DFT results

According to r2SCAN+rVV10 shifted to the HSE06 gap, Ca2SbF in Cmce has a calculated absorption onset relative to the band gap of 0.24 eV, a direct-transition absorption onset at α = 10 × 10⁴ cm⁻¹ of 2.59 eV, a direct absorption coefficient at 589 nm of 3.4 per μm and an ideal solar cell efficiency for a 0.5 μm thick absorber with direct absorption only of 23.0 %.
According to r2SCAN+U shifted to the HSE06 gap, Er1 Ni1 Np1 O6 in P-31c (remark: 4f levels left out) has a calculated absorption onset relative to the band gap of 0.04 eV, a direct-transition absorption onset at α = 10 × 10⁴ cm⁻¹ of 3.42 eV, a direct absorption coefficient at 589 nm of 0.00 per μm and an ideal solar cell efficiency for a 0.5 μm thick absorber with direct absorption only of 7.2 %.
According to r2SCAN shifted to the HSE06 gap, Ag1 O9 P3 in C222_1 has a calculated absorption onset relative to the band gap of 0.04 eV, a direct-transition absorption onset at α = 10 × 10⁴ cm⁻¹ of 1.68 eV, a direct absorption coefficient at 589 nm of 53 per μm and an ideal solar cell efficiency for a 0.5 μm thick absorber with direct absorption only of 29.6 %.
At the r2SCAN+U shifted to the HSE06 gap level, Sr2MnAsO6 in I4/m shows a calculated absorption onset relative to the band gap of 0.78 eV, a direct-transition absorption onset at α = 10 × 10⁴ cm⁻¹ of 2.59 eV, a direct absorption coefficient at 589 nm of 0.00 per μm and an ideal solar cell efficiency for a 0.5 μm thick absorber with direct absorption only of 7.2 %.
At the r2SCAN+rVV10 shifted to the HSE06 gap level, TlNpBr6 in R-3 shows a calculated absorption onset relative to the band gap of 0.27 eV, a direct-transition absorption onset at α = 10 × 10⁴ cm⁻¹ of 2.21 eV, a direct absorption coefficient at 589 nm of 7.6 per μm and an ideal solar cell efficiency for a 0.5 μm thick absorber with direct absorption only of 24.8 %.
According to r2SCAN+rVV10 shifted to the HSE06 gap, Ga2AlSb3 in I-4m2 has a calculated absorption onset relative to the band gap of 0.07 eV, a direct-transition absorption onset at α = 10 × 10⁴ cm⁻¹ of 2.16 eV, a direct absorption coefficient at 589 nm of 6.8 per μm and an ideal solar cell efficiency for a 0.5 μm thick absorber with direct absorption only of 29.9 %.
At the r2SCAN+U shifted to the HSE06 gap level, Cl6 Ga1 In1 U1 in P-31c shows a calculated absorption onset relative to the band gap of 0.53 eV, a direct-transition absorption onset at α = 10 × 10⁴ cm⁻¹ of 3.58 eV, a direct absorption coefficient at 589 nm of 0.00 per μm and an ideal solar cell efficiency for a 0.5 μm thick absorber with direct absorption only of 5.3 %.
At the r2SCAN shifted to the HSE06 gap level, P3 Ru1 in P-1 shows a calculated absorption onset relative to the band gap of 0.29 eV, a direct-transition absorption onset at α = 10 × 10⁴ cm⁻¹ of 2.70 eV, a direct absorption coefficient at 589 nm of 0.035 per μm and an ideal solar cell efficiency for a 0.5 μm thick absorber with direct absorption only of 15.8 %.
According to r2SCAN+rVV10 shifted to the HSE06 gap, Mn1 Na2 Se4 Sn1 in I-4 has a calculated absorption onset relative to the band gap of 0.07 eV, a direct-transition absorption onset at α = 10 × 10⁴ cm⁻¹ of 2.62 eV, a direct absorption coefficient at 589 nm of 0.00 per μm and an ideal solar cell efficiency for a 0.5 μm thick absorber with direct absorption only of 16.0 %.
At the r2SCAN shifted to the HSE06 gap level, Ba1 La2 N4 Ti1 in Cmcm shows a calculated absorption onset relative to the band gap of 0.15 eV, a direct-transition absorption onset at α = 10 × 10⁴ cm⁻¹ of 2.96 eV, a direct absorption coefficient at 589 nm of 0.44 per μm and an ideal solar cell efficiency for a 0.5 μm thick absorber with direct absorption only of 17.9 %.
At the r2SCAN shifted to the HSE06 gap with spin–orbit coupling level, Cu1 Pb1 Sc1 Se3 in Cmcm shows a calculated absorption onset relative to the band gap of 0.58 eV, a direct-transition absorption onset at α = 10 × 10⁴ cm⁻¹ of 2.16 eV, a direct absorption coefficient at 589 nm of 6.8 per μm and an ideal solar cell efficiency for a 0.5 μm thick absorber with direct absorption only of 16.3 %.
At the r2SCAN+rVV10 shifted to the HSE06 gap level, Bi2 Pb1 Po2 S2 in R-3m shows a calculated absorption onset relative to the band gap of 0.51 eV, a direct-transition absorption onset at α = 10 × 10⁴ cm⁻¹ of 1.52 eV, a direct absorption coefficient at 589 nm of 47 per μm and an ideal solar cell efficiency for a 0.5 μm thick absorber with direct absorption only of 12.0 %.
According to r2SCAN+U shifted to the HSE06 gap, Ca2 Cr1 O4 in C2 has a calculated absorption onset relative to the band gap of 0.30 eV, a direct-transition absorption onset at α = 10 × 10⁴ cm⁻¹ of 2.70 eV, a direct absorption coefficient at 589 nm of 0.00 per μm and an ideal solar cell efficiency for a 0.5 μm thick absorber with direct absorption only of 9.2 %.
According to r2SCAN+rVV10 shifted to the HSE06 gap, Cu1 Fr1 S1 in Cmcm has a calculated absorption onset relative to the band gap of 0.00 eV, a direct-transition absorption onset at α = 10 × 10⁴ cm⁻¹ of 2.93 eV, a direct absorption coefficient at 589 nm of 0.00 per μm and an ideal solar cell efficiency for a 0.5 μm thick absorber with direct absorption only of 10.6 %.
According to r2SCAN+rVV10 shifted to the HSE06 gap, O1 Sr2 Te1 in Cmcm has a calculated absorption onset relative to the band gap of 0.50 eV, a direct-transition absorption onset at α = 10 × 10⁴ cm⁻¹ of 3.81 eV, a direct absorption coefficient at 589 nm of 0.00 per μm and an ideal solar cell efficiency for a 0.5 μm thick absorber with direct absorption only of 5.1 %.
At the r2SCAN shifted to the HSE06 gap level, Na2PbTeO6 in Pnn2 shows a calculated absorption onset relative to the band gap of 0.68 eV, a direct-transition absorption onset at α = 10 × 10⁴ cm⁻¹ of 3.80 eV, a direct absorption coefficient at 589 nm of 0.00 per μm and an ideal solar cell efficiency for a 0.5 μm thick absorber with direct absorption only of 2.7 %.